DFT results

* vapor-phase elimination of atomic F from GaFI to give GaI: r²SCAN-D4//ωB97X-D3(BJ) (remark: not checked against measurements) BDE at 0 K 3.46 eV
* splitting of TeS(g) into atomic tellurium and atomic sulfur: ωB97M-V//ωB97X-D3(BJ) (remark: not checked against measurements) BDE at 0 K 3.17 eV
* the gas-phase dissociation TeCl(NEtMe) → Te(NEtMe) + Cl: ωB97M-V//ωB97X-D3(BJ) (remark: not checked against measurements) BDE at 0 K 2.74 eV
* the gas-phase dissociation TeF2 → TeF + F: PBE0-D3(BJ)//ωB97X-D3(BJ) (remark: not checked against measurements) BDE at 0 K 3.54 eV
* reaction RuF(CO)(g) → RuF(g) + CO(g): CCSD(T)//ωB97X-D3(BJ) (remark: not checked against measurements) BDE at 0 K 2.06 eV
* the gas-phase dissociation SiFCl3 → SiFCl2 + Cl: ωB97M-V//ωB97X-D3(BJ) (remark: not checked against measurements) BDE at 0 K 4.87 eV
* the gas-phase dissociation AsN → As + N, parent molecule: arsenic mononitride: B2GP-PLYP-D3(BJ)//ωB97X-D3(BJ) (remark: not checked against measurements) BDE at 0 K 4.88 eV
* vapor-phase elimination of atomic Cl from TaCl2I to give TaClI: B2GP-PLYP-D3(BJ)//ωB97X-D3(BJ) (remark: not checked against measurements; a ground state's spin is unsure) BDE at 0 K 4.82 eV